Computed values

Q: What does r2SCAN+rVV10//rev-vdW-DF2 give for NH3 on Cl-precovered Ru(0001) (5.9 Cl/nm²) (1.02 nm² surface supercell) (remark: the same calculation in rev-vdW-DF2 missed its lab check on clean surfaces)?
A: The binding energy to the surface (negative if bound) is -1.56 eV and the change in adsorption energy relative to the clean surface (positive = weaker binding) is -0.26 eV.

Task: estimate the RPBE//rev-vdW-DF2 result for MoCp2Cl2 adsorbed on Mo(110) precovered with 3.4 C2H5 per nm² (1.75 nm² surface supercell) (remark: the same calculation in rev-vdW-DF2 missed its lab check on clean surfaces; an adsorbed state may be short-lived; it may split as it lands).
Answer: binding energy to the surface (negative if bound) 0.07 eV and change in adsorption energy relative to the clean surface (positive = weaker binding) 1.00 eV